First-principles data

Formula & Symmetry & Case & Theory & Remark & Result \\
\hline
tetragonal Ti$_{3}$FeRh$_{2}$(1 1 0) surface & No. 123 & 6.2 Å thick layer & LDA & doubtful & density of states within about 0.2 eV of the Fermi level 0.940 states/eV per atom \\
Pd3NiSb8 & R-3 & (0001) surface, 3.7 Å film & r²SCAN & doubtful & density of states within about 0.2 eV of the Fermi level 0.320 states/eV per atom \\
tetragonal NiAu$_{3}$(1 1 0) surface & No. 123 & 10.2 Å thick layer & HSE03 & - & density of states within about 0.2 eV of the Fermi level 0.351 states/eV per atom \\
AgSO4 & I-4 & (100) surface, 5.9 Å film & HSE & - & density of states within about 0.2 eV of the Fermi level 0.417 states/eV per atom \\
La4AgAl & P4/mmm & (110) surface, 5.4 Å film & vdW-DF-cx & - & density of states within about 0.2 eV of the Fermi level 1.193 states/eV per atom \\
monoclinic Sc$_{2}$Fe$_{2}$CSn$_{2}$ & No. 12 & - & r2SCAN+rVV10 & - & density of states within about 0.2 eV of the Fermi level 0.394 states/eV per atom; spin polarisation near the Fermi level -10.53 %; largest spin moment on one atom 2.622 μB \\
rhombohedral Ti$_{6}$GaC(11-20) surface & No. 148 & 3.9 Å thick layer & HISS & - & density of states within about 0.2 eV of the Fermi level 0.660 states/eV per atom \\
PdIn4 & P4/nbm & - & rMS-RPBEl & - & density of states within about 0.2 eV of the Fermi level 0.381 states/eV per atom \\
rhombohedral MgAg$_{3}$Ga$_{3}$(11-20) surface & No. 166 & 8.3 Å thick layer & HSE & doubtful & density of states within about 0.2 eV of the Fermi level 0.273 states/eV per atom \\
tetragonal MgPt$_{2}$Al(1 0 0) surface & No. 139 & 6.1 Å thick layer & r²SCAN & - & density of states within about 0.2 eV of the Fermi level 0.387 states/eV per atom \\
monoclinic Cu$_{7}$Al$_{3}$(1 0 0) surface & No. 12 & 6.4 Å thick layer & r²SCAN & doubtful & density of states within about 0.2 eV of the Fermi level 0.420 states/eV per atom \\
tetragonal HfZrAuAg & No. 99 & - & HSEsol & - & density of states within about 0.2 eV of the Fermi level 0.424 states/eV per atom; mean Fermi velocity 5.423 10⁵ m/s \\
ZrZn3 & P63/mmc & (0001) surface, 10.8 Å film & r2SCAN+SOC & - & density of states within about 0.2 eV of the Fermi level 0.592 states/eV per atom \\
TiIrAu & - & film with its surfaces parallel to the (100) planes, thickness ≈ 13 Å, indices referred to the ordered cell, Pt substituted for the outermost Au & r²SCAN & doubtful & density of states within about 0.2 eV of the Fermi level 0.760 states/eV per atom \\
rhombohedral SrPd$_{2}$Al(11-20) surface & No. 166 & 8.7 Å thick layer & r2SCAN+rVV10 & - & density of states within about 0.2 eV of the Fermi level 0.498 states/eV per atom \\
tetragonal Sc$_{2}$IrPt & No. 123 & - & HISS & doubtful & density of states within about 0.2 eV of the Fermi level 0.287 states/eV per atom \\
tetragonal Ir$_{4}$PtAl$_{5}$(1 1 0) surface & No. 123 & 8.3 Å thick layer & MS-B86bl & - & density of states within about 0.2 eV of the Fermi level 0.503 states/eV per atom \\
tetragonal TaCoAl$_{2}$(1 1 0) surface & No. 123 & 10.0 Å thick layer & GGA-PBEsol & - & density of states within about 0.2 eV of the Fermi level 0.561 states/eV per atom; spin polarisation near the Fermi level -11.26 %; largest spin moment on one atom 0.577 μB \\
YbPdZn & Pnma & (001) surface, 15.6 Å film & N12 & - & density of states within about 0.2 eV of the Fermi level 0.412 states/eV per atom \\
orthorhombic VRh$_{2}$Pt(1 0 0) surface & No. 40 & 8.6 Å thick layer & r²SCAN & - & density of states within about 0.2 eV of the Fermi level 1.065 states/eV per atom \\
tetragonal SrPtGa$_{3}$(1 0 0) surface & No. 107 & 6.5 Å thick layer & r2SCAN+SOC & doubtful & density of states within about 0.2 eV of the Fermi level 0.444 states/eV per atom \\
Ta2V2C3 & C2/m & (001) surface, 14.9 Å film & r2SCAN+SOC & - & density of states within about 0.2 eV of the Fermi level 0.487 states/eV per atom \\
orthorhombic Sc$_{2}$SbBi(0 1 0) surface & No. 57 & 10.8 Å thick layer & LDA & - & density of states within about 0.2 eV of the Fermi level 0.215 states/eV per atom \\
tetragonal Ti$_{3}$Rh$_{2}$Pd(1 0 1) surface & No. 123 & 11.2 Å thick layer & r2SCAN+rVV10 & - & density of states within about 0.2 eV of the Fermi level 0.884 states/eV per atom \\
MgSc2Zn & P4mm & (110) surface, 11.1 Å film & HSE & - & density of states within about 0.2 eV of the Fermi level 0.701 states/eV per atom \\
tetragonal Au$_{3}$Cu(1 0 0) surface & No. 139 & 5.9 Å thick layer & LDA & doubtful & density of states within about 0.2 eV of the Fermi level 0.313 states/eV per atom \\
Ni2HfGe2 & P4/nmm & (100) surface, 3.8 Å film & HSE & - & density of states within about 0.2 eV of the Fermi level 0.480 states/eV per atom \\
MgV5Ru6 & - & (001) film, about 13 Å thick ({110} on the underlying cubic axes) & HSE & - & density of states within about 0.2 eV of the Fermi level 0.542 states/eV per atom \\
tetragonal CeCoSb$_{2}$(1 0 1) surface & No. 129 & 7.8 Å thick layer & LDA & - & density of states within about 0.2 eV of the Fermi level 1.781 states/eV per atom; spin polarisation near the Fermi level 22.34 %; largest spin moment on one atom 0.702 μB \\
tetragonal PdZn$_{3}$ & No. 139 & - & r2SCAN+SOC & - & density of states within about 0.2 eV of the Fermi level 0.210 states/eV per atom; mean Fermi velocity 11.02 10⁵ m/s \\
hexagonal BaAg$_{2}$Al & No. 194 & - & HSE03+SOC & - & density of states within about 0.2 eV of the Fermi level 0.501 states/eV per atom \\
tetragonal FeRhCu$_{2}$(1 0 0) surface & No. 119 & 3.7 Å thick layer & HSE & - & density of states within about 0.2 eV of the Fermi level 0.284 states/eV per atom; largest spin moment on one atom 3.595 μB \\